Q: What does DFT-r2SCAN give for orthorhombic I8 Li5 Mn1 (space group Cmmm, orthorhombic)?
A: The mean combined spin moment of each Mn atom and the polarization it induces is 4 Bohr magnetons.

Task: estimate the r²SCAN+U shifted to the HSE06 gap result for rhombohedral Cs5 F12 Fe2 Li1 (space group R-3m, rhombohedral).
Answer: static index of refraction (electronic only) 1.50, clamped-ion dielectric permittivity ε(∞) 2.25, n at 589 nm 1.51, Δn(λ → ∞) 0.001, birefringence at 589 nm 0.001 and Abbe no. 63